DFT-r2SCAN predicts that SnGe8C (space group R3m) has an a of 3.945 Å, a c lattice constant of 48.60 Å, a density of 5.415 g/cm3 and a mean nearest-neighbour distance of 2.345 Å.